First-principles data

When the reaction Sc(cyclo[CCHCHCHCH])Cp2* → ScCp2* + cyclo[CCHCHCHCH]* on Sc/Si-terminated ScSi(010) (axes c < a < b) is calculated with harmonic transition-state theory on rev-vdW-DF2 (remark: this method missed its lab check on barriers; the saddle has no imaginary mode on a rigid slab; the barrier may be too low, as DFT didn't follow the whole path), the log10 of the backward rate constant in site⁻¹ s⁻¹ at 300 °C and unit coverages is 5.7.

We ran r2SCAN with a full core hole on an O atom (neighbours Zn at 2.02 Å (which has 4 O), Zn at 2.04 Å (4 O), In at 2.09 Å (5 O), In at 2.16 Å (6 O)) in amorphous ternary oxide containing indium and zinc in a mole ratio of 1 to 2 (no defects, quench #1, broadening = 1 eV, energy calibrated to expt. ZnO peak) (remark: such values missed their lab check; a learned potential made the glass) and found that its O K-edge onset energy (σ = 0.25 Mb) is 532.15 eV, its centroid energy of the O K-edge absorption spectrum between 528 and 548 eV is 538.48 eV, its O K-edge XAS peak position (1st of 3 peaks) is 534.0 eV, its O K-edge XAS peak position (peak 2 of 3) is 537.2 eV and its O K-edge photoabsorption peak location (no. 3 of 3) is 545.8 eV.

We ran ωB97M-V//ωB97X-D3(BJ) on gaseous GaH2(hmds) (name: (bis(trimethylsilyl)amido)dihydridogallium) (remark: not checked against measurements) and found that its adiabatic ionization energy (AIE) is 7.98 eV, its electron affinity E(optimized neutral) − E(optimized anion) is 0.42 eV and its anion vertical electron detachment energy (VEDE) is 1.48 eV.

When Pd₂In [#62] is calculated with r²SCAN (remark: not checked against measurements), the electron-phonon mass enhancement parameter λ is 0.261, the λtr along the a axis is 0.281, the λtr (∥ b) is 0.248, the c-axis transport electron–phonon coupling constant is 0.266 and the Allen-Dynes logarithmic average phonon frequency is 10.9 meV.

When a surface Hf atom (bonded to 6 O, and to F of the adsorbate; 1.6 Å below the adsorbate-free surface's top heavy atom) beside reacted WF6 (split into F5H2NW (with NH2 from the slab, on Hf and O) and F (on Hf)) on aminated (001) surface of monoclinic HfO₂ with 3.8 bridging NH₂ and 3.8 bridging OH groups per nm² (surface coverage 0.95 nm⁻²) is calculated with PBEsol ΔSCF on r2SCAN+rVV10 geometries (remark: its lab check passed, but had no case like this; the surface is metastable, as it has a lower form; other products may be lower; less sure for a transition metal in a compound), the Hf 4f7/2 CLS relative to the substrate component is 0.40 eV.

When Sn/Au(100), single adatom at a close-packed step is calculated with transition-state theory on r2SCAN+rVV10 (remark: this method missed its lab check on barriers), the hop frequency per pathway along the bottom of the step at 25 °C is 530000 s⁻¹, the hop frequency per pathway along the bottom of the step at 100 °C is 1.2e+07 s⁻¹, the hop frequency per pathway along the bottom of the step at 250 °C is 3.9e+08 s⁻¹ and the hop frequency per pathway along the bottom of the step at 400 °C is 2.8e+09 s⁻¹.

We ran HSE06 on an Al interstitial (Alᵢ) in 3R-molybdenum disulphide (using elemental reference phases for the atomic chemical potentials) (remark: a lower state may be missing; not checked against measurements) and found that its ΔEf(q = +3) with the Fermi energy at the VBM is 0.17 eV.

When a C atom (in C8H24N4Ta; bonded to 3 H and N; one of 8 alike) of the adsorbed product of the step O-H* + Ta(NMe2)5 → O-Ta(NMe2)4* + HNMe2 on hydroxylated (0001) slab of hexagonal La₂O₃ (OH coverage: 10.0 nm⁻²) (surface coverage 0.83 nm⁻²) is calculated with r2SCAN on r2SCAN+rVV10 geometries (remark: one of several forms of this termination; the surface is metastable, as it has a lower form; the product may have lower forms), the atoms-in-molecules (AIM) charge on C in the ground state is 0.35 e and the max–min spread in initial-state C 1s chemical shifts among like atoms is 0.50 eV.

When an O atom (in C4H10AlO; bonded to C and Al) of the adsorbed product of the step O-H* + AlMe2(OiPr) → O-AlMe(OiPr)* + CH4 on (2×1)-reconstructed Ge(100) surface with one Ge–OH and one Ge–H per dimer, all Ge–OH on the same side of the row (surface coverage 0.78 nm⁻²) is calculated with HSE06 ΔSCF on r2SCAN+rVV10 geometries (remark: its lab check passed, but had no case like this; the product may have lower forms), the EB(O 1s) (adsorbate-free surface E_vac = 0, calibrated to one experimental line) is 535.01 eV.

We ran PBEsol on HSE06 geometries on a defect pair of substitutional S on the N site and substitutional Mn on the Ga site (SN–MnGa) in gallium nitride (GaN) (charge 0, spin 5/2, about Cs symmetry, nucleus: Ga with 4 N at 1.91 to 1.96 Å, 3.22 Å from the atom with the most spin, mean of 2 alike) (remark: the isotropic part lacks core polarization) and found that its isotropic hf interaction constant a of ⁶⁹Ga is 14.2 MHz and its anisotropic part (A∥ − a_iso)/2 of the ⁶⁹Ga hyperfine interaction is 0.81 MHz.

When the Ar impurity in the bcc-Mo Σ3(110) twist GB (1 solute atom per 0.84 nm²) is calculated with PBEsol (remark: only its sign in r2SCAN was checked against measurements), the Rice-Wang embrittlement energy per solute atom, signed negative for embrittlers and positive for cohesion enhancers, solute at its lowest-energy site on either fracture surface is -7.38 eV.

When gaseous GeCl2(OH) (name: dichloro(hydroxo)germanium) is calculated with G0W0@ωB97X-D3(BJ)//ωB97X-D3(BJ) (remark: not checked against measurements), the EB of occupied level 13 (numbered from the HOMO, degenerate levels grouped) is 16.2 eV, the EB of occupied level 14 (numbered from the HOMO, degenerate levels grouped) is 16.6 eV, the EB of occupied level 15 (numbered from the HOMO, degenerate levels grouped) is 18.9 eV, the EB of occupied level 16 (numbered from the HOMO, degenerate levels grouped) is 25.2 eV, the EB of occupied level 17 (numbered from the HOMO, degenerate levels grouped) is 25.8 eV and the EB of occupied level 18 (numbered from the HOMO, degenerate levels grouped) is 31.6 eV.

When the aqueous cleavage of the Si-Si bond of SiH(OH)-Si on an edge of a ten-atom cage cut from silicon and capped with H, as on a (100) face (a cluster model of silicon) by HF2⁻ with NH4⁺ (3 further explicit waters, etchant at 1 mol/L, its parts already together, associative path) is calculated with ωB97M-V/SMD//B3LYP-D4 (remark: this method missed its lab check; the change with temperature is unreliable), the Δ‡G at 80 °C (greatest increase from the reactants or any preceding local minimum) is 72.4 kJ mol⁻¹ and the decadic logarithm of the Eyring–Polanyi rate per bond in s⁻¹ at 80 °C with the pre-formed etchant complex at 1 mol dm⁻³ is 2.2.

We ran r2SCAN+rVV10 on the reaction Y(NMe2)* + 2 F* → Y vacancy + YF2(NMe2)(g) at a top Y atom (originally bonded to 3 O and 3 F) on surface-fluorinated bixbyite Y₂O₃(111) (F coverage: 3.1 atoms/nm²) (A = 1.94 nm² per surface cell) (remark: not checked against measurements) and found that its desorption energy of the etching product is 8.10 eV.

We ran LAK ΔSCF on r2SCAN geometries on an O atom (of a hydroxyl; neighbours Zn at 2.06 Å (which has 4 O), In at 2.20 Å (6 O), In at 2.32 Å (6 O); H at 0.983 Å; 0.98 Å from the defect) at interstitial H (charge +1; as a hydroxyl; nearest metals Zn at 2.4 Å, Ga at 2.4 Å, In at 2.6 Å, In at 2.6 Å and In at 2.7 Å) in amorphous In-Ga-Zn oxide (In:Ga:Zn = 1:2:1) (remark: a learned potential made the glass; without the cell's charged background, about 0.2 eV higher per unit of positive charge) and found that its O 1s BE shift vs. mean O BE of the defect-free film is 1.59 eV.

When Ge on Al's site next to interstitial O in α-Al2O3 [R-3c] (charge 0, spin 1/2, about C1 symmetry, nucleus: Ge with 6 O at 1.83 to 2.03 Å, part of the defect, 2.77 Å from the atom with the most spin) is calculated with DD-PBE0 on HSE06 geometries (remark: this charge is never the stable one; the isotropic part lacks core polarization), the a_iso(⁷³Ge) is 8.90 MHz and the ⁷³Ge axial hyperfine parameter b (defined by A∥ = a + 2b) is 0.24 MHz.

We ran r²SCAN on a free-standing 1.1 nm thick (100) film of CuAl2 [I4/mcm] (11 atomic layers, both faces Al-terminated and cut 1.09 Å above the next Al layer, with 3.5 O atoms/nm² adsorbed in an ordered layer on the top face, 300 K, current along [001], by projection on atomic spheres) (remark: partly reconstructed from the ideal cut) and found that its proportion of the total ballistic conductance G_bal in atomic plane 6 from the top (a plane of copper) is 15.4 %, its proportion of the total ballistic conductance G_bal in atomic plane 7 from the top (a plane of aluminum) is 7.3 %, its proportion of the total ballistic conductance G_bal in atomic plane 8 from the top (a plane of aluminum) is 5.8 %, its proportion of the total ballistic conductance G_bal in atomic plane 9 from the top (a plane of copper) is 17.6 %, its proportion of the total ballistic conductance G_bal in atomic plane 10 from the top (a plane of aluminum) is 7.1 % and its proportion of the total ballistic conductance G_bal in atomic plane 11 from the top (a plane of aluminum) is 6.3 %.

We ran r2SCAN-D4/SMD//B3LYP-D4 on the aqueous cleavage of the Ti-N bond of Ti(OOH)(OH)2-NHTi(OH)3 (a cluster model of titanium nitride in peroxide) by HF2⁻ (3 further explicit waters, etchant at 1 mol/L, a path on which the metal first binds the new group) (remark: this method missed its lab check; no saddle was found, so a constrained structure stands in for it; a structure keeps a stray imaginary mode; includes the metal's uptake of water; the metal may hold too few waters; forms with a further bridge, which can be much lower, were left out) and found that its Gibbs free energy of TS2 (Ti–N bond cleavage) relative to the separated reactants at 25 °C is -36.3 kJ mol⁻¹.

When an As atom (bonded to 1 H at 1.53 Å, 1 Al at 2.47 Å and 2 Ga at 2.47 Å; bonded to the added H; 4.7 Å into the Al0.25Ga0.75As from the interface) at interstitial H (charge +1; 5.6 Å into the Al0.25Ga0.75As from the interface) in a stack of pseudomorphic Al₀.₂₅Ga₀.₇₅As layer on a GaAs(001) substrate is calculated with HSE06 ΔSCF (remark: atoms' shifts narrowly missed their lab check; one small model of the interface; the alloy is an ordered stand-in; includes this model's interface dipole), the As 3d binding energy minus its average over interior sites of the GaAs without the defect is 0.93 eV.

We ran r²SCAN on a defect pair of a Zn monovacancy and substitutional W on the In site (VZn–WIn) in IGZO (InGaZnO₄) [#10] (with an ordered cation distribution, In sublattice site surrounded by 6 O at 2.19 Å on average, net spin moment 1 μB when the charge is +2 and 0 μB when it is +1) (remark: one charge would lose its carrier to a band; from an extrapolated curve; such values missed their lab check) and found that its Franck–Condon relaxation energy in charge state +2 after a vertical transition from charge state +1 is 0.38 eV and its Huang-Rhys parameter for charge state +2, from the relaxed geometry of charge state +1 is 7.9.

When interstitial W in amorphous Si₃N₄ (charge +1, Fermi level at the gap centre, ⟨lowest-energy site⟩ averaged over the simulation cells) is calculated with PBEsol on r2SCAN geometries (remark: not checked against measurements; a learned potential made the glass; the guest binds to a flaw of the glass in some cells; the glass settled further in some cells), the solution energy referenced to bulk W is 3.28 eV and the incorporation energy relative to an isolated W atom is -5.86 eV.

We ran PBEsol on a Mg interstitial (Mgᵢ) in rutile germania (charge state +2) and found that its Mg-O bond length (2 nearest O atoms) is 1.86 Å, its Mg–O stretching force constant for the 2 nearest O neighbors is 12.8 eV/Å², its Mg–O distance (3rd to 6th nearest O atoms) is 2.05 Å and its Mg–O bond-stretching force constant k (3rd–6th closest O atoms) is 3.1 eV/Å².

We ran HSE06 on r2SCAN geometries on an O atom (bonded to 1 In, 2 Ga and 1 Zn; 2.96 Å from the defect) at an O vacancy holding one H (charge -1; as H on metal; the missing O was bonded to 3 Ga; nearest metals Ga at 1.7 Å, Ga at 1.7 Å, Ga at 1.7 Å, Ga at 3.5 Å and Ga at 3.7 Å) in non-crystalline In–Ga–Zn oxide with [In]:[Ga]:[Zn] = 1:4:1 (remark: such values missed their lab check; a learned potential made the glass; metals trap two of the electrons, and in HSE06 such forms are almost never as stable as charge +1) and found that its NQCC C_Q for ¹⁷O is 2.35 MHz.

When solute W atoms in niobium disilicide (NbSi₂) [#180] (chemical-potential range limited by precipitation of the pure elements or by vacancies forming spontaneously, without other compounds as competing phases) is calculated with optB86b-vdW on r2SCAN geometries (remark: not checked against measurements), the activation energy for interstitial diffusion at equilibrium under Nb-rich conditions, referenced to the most stable site is 5.00 eV and the activation energy for interstitial diffusion at equilibrium under Si-rich conditions, referenced to the most stable site is 6.60 eV.